Calculated properties

- Ti2GeSi3 in C2: DFT-LDA formation enthalpy -0.6 eV atom⁻¹
- NaSbSSe in No. 160: DFT (PBE) formation enthalpy -0.6 eV atom⁻¹
- TiMoRu3Co3 in P-4m2: DFT-LDA (remark: doubtful: it includes the strain energy of another functional's geometry) formation enthalpy -0.2 eV atom⁻¹
- CdP$_2$ in No. 98: PET-MAD-S 1.6 (machine-learned potential) formation enthalpy -0.2 eV atom⁻¹
- ordered W$_{0.75}$Mo$_{0.25}$S$_2$ in No. 187: DFT (PBEsol) (remark: doubtful: it includes the strain energy of another functional's geometry) formation enthalpy -0.9 eV atom⁻¹
- FeCo$_2$Pt in No. 25: DFT (PBE) (remark: doubtful: it includes the strain energy of another functional's geometry) formation enthalpy 0.0 eV atom⁻¹
- SrMnOsO$_4$ in No. 107: DFT (PBE) (remark: doubtful: it includes the strain energy of another functional's geometry) formation enthalpy -1.5 eV atom⁻¹
- SnSSe, isolated sheet: SCAN (remark: doubtful: it includes the strain energy of another functional's geometry) formation enthalpy -0.4 eV atom⁻¹